DFT results

r²SCAN+U, with Pr³⁺ and U = 5 eV gives Zn2Pr4P2O5 in No. 166 (U: 5, valence: 3) a position of the highest filled 4f level by r2SCAN+U of -3.8 eV and a position of the lowest empty 4f level by r2SCAN+U of 1.9 eV.